First-principles data

- tetragonal spinel cupric chromite: r2SCAN+U+rVV10 ρ 5.44 g/cc, energy above the lowest-energy combination of other phases 10 meV per atom [experiment: density = 5.4 g/cm³ (tetragonal spinel)]
- LiMgAlH6 in P321, no. 150: the RPA on a reaction (on r2SCAN's orbitals) reaction energy for H2 release in the random phase approximation 0.40 eV per molecule
- Bi3InSe6 in Pm, no. 6: r2SCAN+rVV10 compression modulus 34 GPa
- Ca4Ti3O10 in Pbca, no. 61: r2SCAN+DMFT at 600 K, paramagnetic max. local √⟨m_z²⟩ (DMFT) 1.14 Bohr magnetons, maximum persistent local magnetic moment along one axis in the paramagnetic state (DMFT) 0.03 Bohr magnetons